Computed values

Q: What does r2SCAN+rVV10 give for reconstructed clean C54-TiSi2(001) after adsorption of 5.1 N per nm² (simulation cell with a 1.57 nm² cross-section parallel to the surface) (remark: a rebuilt layer, which a real surface needn't reach; from a provisional projection)?
A: The average ICOHP of intact back bonds to Si and Ti before modification, for surface Ti that bonds to 1 added N is -1.69 eV and the average ICOHP per intact back bond to Si or Ti on the modified surface, for surface Ti coordinated by 1 added N is -1.73 eV.